{"compound": "TiCrAlC", "space_group": "P63mc", "method": "PET-OMat-S (machine-learned potential)", "elastic constant C44 [GPa]": 121.6, "Poisson's ratio (Hill average)": 0.193, "longitudinal speed of sound in a polycrystal [km/s]": 7.855, "transverse speed of sound in a polycrystal [km/s]": 4.845, "elastic Debye temperature [K]": 686.4}